Formula & Space group & Functional & Result \\
\hline
orthorhombic Na₂HPO₃·5H₂O & Pmn2₁, #31 & r2SCAN+rVV10 & effective hole mass parallel to a 23 m_0; hole effective mass along b 27 m_0 \\
monoclinic Cu₂TiS₃ & Cc, #9 & r2SCAN meta-GGA & valence-band hole effective mass at an angle of 4° to the reciprocal axis a* 0.85 m_0; hole effective mass along b 1.4 m_0; effective hole mass along a direction tilted 4° from the c axis 2.3 m_0 \\
hexagonal GdZn₃N₃ & P6₃/mmc, #194 & r2SCAN meta-GGA & effective mass of holes in the a–b plane 0.63 m_0; m*_h,∥c 3.7 m_0 \\
YAu2(SO4)4 & C2/m & r2SCAN meta-GGA & hole effective mass along b 3.3 m_0; effective hole mass 13° away from the [101] direction 3.9 m_0; effective hole mass 11° away from the [101̄] direction 42 m_0 \\